DFT results

Compound & Space group & System & Theory & Remark & Result \\
\hline
ZnZrSc2 & - & (110) thin film, around 9 Å in thickness, indices relative to the ordered structure's axes, outermost Sc exchanged for Y & PBEsol & - & electronic DOS in a window of about ±0.2 eV centered on the Fermi energy 1.083 states/eV per atom \\
CoLa2SrBaTe2O12 & R3 & - & OFR2 & - & total magnetic moment per atom 0.16 μB/atom \\
MgLaGa2Al & I-4m2 & (100) surface, 10.8 Å film & PBEsol & doubtful & electronic DOS in a window of about ±0.2 eV centered on the Fermi energy 0.426 states/eV per atom \\
SrLiBiTe3 & P21/m & - & SOGGA & - & average electron effective mass 0.19 m_e \\
InPt4Ba & F-43m & neutral Pt vacancy defect, 24 atoms/cell & r2SCAN & - & average outward displacement of the defect's nearest neighbors 0.097 Å; displacement d_max of the most displaced host atom 0.260 Å \\
Li2AuSn2 & I41/amd & (001) surface, 14.7 Å film & PBEsol+D3 & - & electronic DOS in a window of about ±0.2 eV centered on the Fermi energy 0.416 states/eV per atom \\
orthorhombic ZrCaO3 & - & substitutional P impurity at the O site (4-fold site), site fraction 1/24 & HSE06 & - & theoretical largest gap near E_F 1.914 eV; theoretical occupied-unoccupied gap 1.856 eV; net magnetic moment of the simulation cell (spin only) 1 μB; maximum atom-resolved spin moment 0.339 μB \\
Pt14MnNb & P4/mmm & - & r2SCAN & - & lattice parameter a 5.573 Å; c-axis length 7.886 Å \\
MnSc2MgO6 & R-3 & - & LDA & - & maximum atom-resolved spin moment 2.859 μB \\
(110) WTi2 surface & I4/mmm & slab thickness = 6.8 Å & v2-sregTM & - & E_vac − E_F 4.72 eV \\
Hf2Ti2Al3 & Cmmm & - & TM & - & electronic DOS in a window of about ±0.4 eV centered on the Fermi energy 0.594 states/eV per atom \\
(010) Zn2ZrSc surface & Cmcm & slab thickness = 9.3 Å & BEEF-vdW & - & electronic DOS in a window of about ±0.2 eV centered on the Fermi energy 1.097 states/eV per atom \\